First-principles data

A (101)-oriented surface of BaCaGe (Pnma, No. 62) was studied in the study of adsorption in HSE06+D4 (starting from r2SCAN+rVV10's structures), where its ΔE_ads of S (HSE06-D4) equals -2.45 eV.
Within r2SCAN meta-GGA, Ga10Ge2O19 (Pm, No. 6) is found to have an electronic part of the relative permittivity at the r²SCAN level of 3.27.
Within the study of doping limits (r2SCAN, against HSE06's band edges), In2Ga3P3S3 (Pmm2) is found to have an n-type doping limit (E_CBM − EF) of 0.102 eV and an EF − EV at the p-type doping limit of 0.70 eV.
bixbyite-type thallium(III) oxide was studied in r2SCAN meta-GGA, where its ΔHf equals -0.8 eV per atom. Experimentally, Tl2O3 (Ia-3) has a formation enthalpy of -394.6 kJ/mol (Mn2O3 type (D5_3), 298 K).